First-principles data

According to r2SCAN+D4, orthorhombic Hf1 Ir1 Te4 in Pmn2_1, orthorhombic has a mass per unit volume of 8.71 g cm⁻³ and a Fermi-level density of states of 0.307 per eV per atom.
At the r2SCAN meta-GGA level, cubic Ge7 Ir3 in Im-3m, cubic shows a mass per unit volume of 10.93 g cm⁻³, an energy above the convex hull of competing phases of 10 meV per atom, a cohesive energy of the solid of 5.08 eV atom⁻¹ and a Fermi-level density of states of 0.07 per eV per atom.
In the lab, Ti2AlN (P63/mmc) shows a density of 4.3 g/cm³. At the r2SCAN+rVV10 level, Ti2AlN MAX phase shows a mass per unit volume of 4.37 g cm⁻³, an energy above the convex hull of competing phases of -40 meV per atom, a cohesive energy of the solid of 5.92 eV atom⁻¹ and a Fermi-level density of states of 0.46 per eV per atom.
At the r2SCAN meta-GGA level, tetragonal Al1 In1 P2 in P-4m2, tetragonal shows a mass per unit volume of 3.68 g cm⁻³, an energy above the convex hull of competing phases of 14 meV per atom and a cohesive energy of the solid of 3.74 eV atom⁻¹.